DFT results

r2SCAN ΔSCF predicts that v_O–v_Ge in alpha-quartz GeO2 (charge -2, atom: Ge with 4 O at 1.68 to 1.81 Å, 3.0 Å from the defect) (remark: such values missed their lab check) has a core-hole screening component of the germanium 2p XPS chemical shift vs. the defect-free crystal of -0.05 eV.
transition-state theory on PBE0-D3(BJ) predicts that the gas-phase reaction AlMeCl2 + NH3 → AlCl2(NH2) + CH4 (remark: not checked against measurements; the barrier from the reactants' complex may be much higher) has a log10 of the pseudo-first-order rate coefficient (s⁻¹) at 200 °C under 100 Pa of the co-reactant of 1.4, a log10 of the pseudo-first-order rate coefficient (s⁻¹) at 300 °C under 100 Pa of the co-reactant of 1.5 and a log10 of the pseudo-first-order rate coefficient (s⁻¹) at 400 °C under 100 Pa of the co-reactant of 1.6.